{"compound": "K2Nb3Cl9", "space_group": "C2/m", "method": "r2SCAN+rVV10", "K 3p PDOS per atom integrated over occupied states": 6.0, "centroid of the occupied K 3p PDOS (E_VBM = 0) [eV]": -13.55, "Nb 4d PDOS per atom integrated over occupied states": 3.8, "centroid of the occupied Nb 4d PDOS (E_VBM = 0) [eV]": -3.10, "Cl 3p PDOS per atom integrated over occupied states": 5.4, "centroid of the occupied Cl 3p PDOS (E_VBM = 0) [eV]": -4.24}
{"compound": "Ba2Zn2P2O", "space_group": "C2/m", "method": "r2SCAN", "Ba 5p PDOS per atom integrated over occupied states": 5.9, "centroid of the occupied Ba 5p PDOS (E_VBM = 0) [eV]": -13.09, "Zn 3d PDOS per atom integrated over occupied states": 10, "centroid of the occupied Zn 3d PDOS (E_VBM = 0) [eV]": -6.80, "P 3p PDOS per atom integrated over occupied states": 4.8, "centroid of the occupied P 3p PDOS (E_VBM = 0) [eV]": -1.89}
{"compound": "TlWOCl4", "space_group": "C2/m", "method": "r2SCAN+U+rVV10", "Tl 6s PDOS per atom integrated over occupied states": 1.9, "centroid of the occupied Tl 6s PDOS (E_VBM = 0) [eV]": -3.60, "Tl 6p PDOS per atom integrated over occupied states": 0.6, "centroid of the occupied Tl 6p PDOS (E_VBM = 0) [eV]": -3.27, "W 5d PDOS per atom integrated over occupied states": 3.5, "centroid of the occupied W 5d PDOS (E_VBM = 0) [eV]": -4.57}
{"compound": "Ca₃Y₃MgTe₈", "space_group": "R-3m, rhombohedral", "method": "r2SCAN+rVV10", "Y 4d PDOS per atom integrated over occupied states": 2.0, "Te 5s PDOS per atom integrated over occupied states": 1.8, "Te 5s-band center vs. EF (occupied states) [eV]": -11.95, "Te 5p PDOS per atom integrated over occupied states": 5.0, "Te 5p-band center vs. EF (occupied states) [eV]": -3.56}
{"compound": "Rb₂SrPaS₄", "space_group": "P2/m, monoclinic", "method": "r2SCAN+rVV10", "Rb 4p PDOS per atom integrated over occupied states": 6.0, "centroid of the occupied Rb 4p PDOS (E_VBM = 0) [eV]": -12.07, "Pa 6d PDOS per atom integrated over occupied states": 2.3, "Pa 5f PDOS per atom integrated over occupied states": 1.8, "centroid of the occupied Pa 5f PDOS (E_VBM = 0) [eV]": -1.24, "S 3p PDOS per atom integrated over occupied states": 4.9}
{"compound": "Pb(AsF₆)F", "space_group": "P-1, triclinic", "method": "r2SCAN+rVV10", "Pb 6s PDOS per atom integrated over occupied states": 1.9, "centroid of the occupied Pb 6s PDOS (E_VBM = 0) [eV]": -3.74, "Pb 6p PDOS per atom integrated over occupied states": 0.6, "centroid of the occupied Pb 6p PDOS (E_VBM = 0) [eV]": -2.82, "As 4s PDOS per atom integrated over occupied states": 0.6, "centroid of the occupied As 4s PDOS (E_VBM = 0) [eV]": -9.67}
{"compound": "Ta₅Nb₄In₂", "space_group": "C2/m, monoclinic", "method": "r2SCAN", "In 5p PDOS per atom integrated over occupied states": 2.4, "In 5p-band center vs. EF (occupied states) [eV]": -2.75}
{"compound": "PbCeAg2Cl8", "space_group": "P2/m", "method": "r2SCAN+rVV10", "Ce 4f PDOS per atom integrated over occupied states": 1.0, "centroid of the occupied Ce 4f PDOS (E_VBM = 0) [eV]": -1.84, "Cl 3p PDOS per atom integrated over occupied states": 5.4, "centroid of the occupied Cl 3p PDOS (E_VBM = 0) [eV]": -2.86}
{"compound": "KPO3", "space_group": "Pnma", "method": "r2SCAN", "K 3p PDOS per atom integrated over occupied states": 6.0, "centroid of the occupied K 3p PDOS (E_VBM = 0) [eV]": -10.81, "P 3p PDOS per atom integrated over occupied states": 1.2, "centroid of the occupied P 3p PDOS (E_VBM = 0) [eV]": -5.36, "O 2p PDOS per atom integrated over occupied states": 5.0, "centroid of the occupied O 2p PDOS (E_VBM = 0) [eV]": -2.62}
{"compound": "Hf₆ZnIn₅", "space_group": "Cmmm, orthorhombic", "method": "r2SCAN", "Hf 5d PDOS per atom integrated over occupied states": 3.2, "Hf 5d-band center vs. EF (occupied states) [eV]": -1.76, "Zn 3d PDOS per atom integrated over occupied states": 9.9, "Zn 3d-band center vs. EF (occupied states) [eV]": -7.20, "In 5s PDOS per atom integrated over occupied states": 1.0, "In 5s-band center vs. EF (occupied states) [eV]": -6.37}
{"compound": "Cs₄MnSbCl₁₂", "space_group": "P4/mmm, tetragonal", "method": "r2SCAN+U+rVV10", "Sb 5p PDOS per atom integrated over occupied states": 2.2, "Cl 3p PDOS per atom integrated over occupied states": 5.5, "centroid of the occupied Cl 3p PDOS (E_VBM = 0) [eV]": -2.79}
{"compound": "ScNi₂Ge₃", "space_group": "I4/mmm, tetragonal", "method": "r2SCAN", "Ge 4p PDOS per atom integrated over occupied states": 3.0, "Ge 4p-band center vs. EF (occupied states) [eV]": -3.80}
{"compound": "ScZr₂In", "space_group": "I4/mmm, tetragonal", "method": "r2SCAN", "Sc 3d PDOS per atom integrated over occupied states": 1.8, "Sc 3d-band center vs. EF (occupied states) [eV]": -1.19, "Zr 4d PDOS per atom integrated over occupied states": 3.1, "Zr 4d-band center vs. EF (occupied states) [eV]": -1.20, "In 5s PDOS per atom integrated over occupied states": 1.2, "In 5s-band center vs. EF (occupied states) [eV]": -6.06}
{"compound": "Sc3P2", "space_group": "Pnma", "method": "r2SCAN", "Sc 3d PDOS per atom integrated over occupied states": 1.9, "Sc 3d-band center vs. EF (occupied states) [eV]": -2.14, "P 3p PDOS per atom integrated over occupied states": 4.1, "P 3p-band center vs. EF (occupied states) [eV]": -3.44}
{"compound": "Hf₃Mn₇Fe₂", "space_group": "R-3m, rhombohedral", "method": "r2SCAN", "Hf 5d PDOS per atom integrated over occupied states": 3.2, "Hf 5d-band center vs. EF (occupied states) [eV]": -2.08, "Mn 3d PDOS per atom integrated over occupied states": 5.7, "Mn 3d-band center vs. EF (occupied states) [eV]": -2.65, "Fe 3d PDOS per atom integrated over occupied states": 6.9, "Fe 3d-band center vs. EF (occupied states) [eV]": -2.10}
{"compound": "Y₃NS₃", "space_group": "P2₁/c, monoclinic", "method": "r2SCAN", "Y 4d PDOS per atom integrated over occupied states": 1.7, "centroid of the occupied Y 4d PDOS (E_VBM = 0) [eV]": -2.72, "N 2p PDOS per atom integrated over occupied states": 4.1, "centroid of the occupied N 2p PDOS (E_VBM = 0) [eV]": -1.23, "S 3p PDOS per atom integrated over occupied states": 4.8, "centroid of the occupied S 3p PDOS (E_VBM = 0) [eV]": -1.79}